- L10 CoPt(101) surface in P4/mmm, slab: large: r2SCAN meta-GGA ΔE_C* (r2SCAN) 2.42 eV, DFT-r2SCAN CH3 adsorption energy 0.39 eV, atomic carbon adsorption energy minus CH3 adsorption energy from the r²SCAN meta-GGA 2.03 eV
- MgCuGa2(010) surface in Cmcm, slab: large: r2SCAN meta-GGA ΔE_C* (r2SCAN) 2.73 eV, DFT-r2SCAN CO adsorption energy -0.61 eV, atomic carbon adsorption energy minus CO adsorption energy from the r²SCAN meta-GGA 3.33 eV
- CsCl-type RuSi in Pm-3m, (110) surface, slab: large: r2SCAN meta-GGA ΔE_C* (r2SCAN) 2.77 eV, ΔE_O* (r2SCAN) -0.16 eV, carbon adsorption energy minus oxygen adsorption energy with the r2SCAN meta-GGA functional 2.93 eV
- Pt2In3Sn(111) surface in Pn-3m, slab: large: r2SCAN meta-GGA ΔE_C* (r2SCAN) 4.52 eV, DFT-r2SCAN CH3 adsorption energy 0.63 eV, atomic carbon adsorption energy minus CH3 adsorption energy from the r²SCAN meta-GGA 3.88 eV
- TiMo2B2(201) surface in P4/mbm, slab: large: r2SCAN meta-GGA ΔE_C* (r2SCAN) 1.71 eV, ΔE_O* (r2SCAN) -1.90 eV, carbon adsorption energy minus oxygen adsorption energy with the r2SCAN meta-GGA functional 3.62 eV
- KSrRh4As4(010) surface in Cmmm: r2SCAN meta-GGA ΔE_C* (r2SCAN) 3.73 eV
- MnNi2(110) surface in Immm, slab: large: r2SCAN meta-GGA ΔE_C* (r2SCAN) 2.03 eV, ΔE_O* (r2SCAN) -0.46 eV, carbon adsorption energy minus oxygen adsorption energy with the r2SCAN meta-GGA functional 2.49 eV
- Mn3N(010) surface in Cmcm, slab: large: r2SCAN meta-GGA ΔE_C* (r2SCAN) 1.68 eV, ΔE_O* (r2SCAN) -1.09 eV, carbon adsorption energy minus oxygen adsorption energy with the r2SCAN meta-GGA functional 2.77 eV
- Co24Pt5(100) surface in I-43m: r2SCAN meta-GGA ΔE_C* (r2SCAN) 2.14 eV, DFT-r2SCAN CH3 adsorption energy 0.02 eV, atomic carbon adsorption energy minus CH3 adsorption energy from the r²SCAN meta-GGA 2.12 eV
- Co31Pt9Cu6Ge2(0001) surface in P3m1, slab: large: r2SCAN meta-GGA ΔE_C* (r2SCAN) 4.49 eV, DFT-r2SCAN CH3 adsorption energy 0.74 eV, atomic carbon adsorption energy minus CH3 adsorption energy from the r²SCAN meta-GGA 3.75 eV
- rock-salt HfC in Fm-3m, (100) surface: r2SCAN meta-GGA ΔE_C* (r2SCAN) 2.61 eV
- Ca2CuAu2(100) surface in C2/c, slab: large: r2SCAN meta-GGA ΔE_C* (r2SCAN) 3.39 eV, DFT-r2SCAN CO adsorption energy -1.12 eV, atomic carbon adsorption energy minus CO adsorption energy from the r²SCAN meta-GGA 4.52 eV
- Ru2VSi(110) surface in Fm-3m, slab: large: r2SCAN meta-GGA ΔE_C* (r2SCAN) 1.73 eV, ΔE_O* (r2SCAN) -1.01 eV, carbon adsorption energy minus oxygen adsorption energy with the r2SCAN meta-GGA functional 2.74 eV
- Mo3B2 in P4/mbm, slab: large: r2SCAN meta-GGA (remark: +1.52 eV on another face) ΔE_C* (r2SCAN) 1.90 eV
- Mn3P in I-4, (110) surface, slab: large: r2SCAN meta-GGA ΔE_C* (r2SCAN) 2.95 eV, ΔE_O* (r2SCAN) -0.60 eV, carbon adsorption energy minus oxygen adsorption energy with the r2SCAN meta-GGA functional 3.56 eV
- FePt2Be(102) surface in P4/mmm, slab: large: r2SCAN meta-GGA ΔE_C* (r2SCAN) 2.49 eV, ΔE_O* (r2SCAN) -0.48 eV, carbon adsorption energy minus oxygen adsorption energy with the r2SCAN meta-GGA functional 2.97 eV
- Mo3Ga2C(110) surface in P4132, slab: large: r2SCAN meta-GGA ΔE_C* (r2SCAN) 2.06 eV, ΔE_O* (r2SCAN) -0.96 eV, carbon adsorption energy minus oxygen adsorption energy with the r2SCAN meta-GGA functional 3.02 eV
- WNiP2 in P63/mmc, (10-14) surface, slab: large: r2SCAN meta-GGA ΔE_C* (r2SCAN) 1.73 eV, ΔE_O* (r2SCAN) -0.84 eV, carbon adsorption energy minus oxygen adsorption energy with the r2SCAN meta-GGA functional 2.57 eV
- Ti2Ru8AlSi5 in P4/mmm, slab: large: r2SCAN meta-GGA (remark: +1.85 eV on another face) ΔE_C* (r2SCAN) 2.08 eV
- orthorhombic MnP(210) surface in Pnma, slab: large: r2SCAN meta-GGA ΔE_C* (r2SCAN) 2.49 eV, ΔE_O* (r2SCAN) -0.06 eV, carbon adsorption energy minus oxygen adsorption energy with the r2SCAN meta-GGA functional 2.55 eV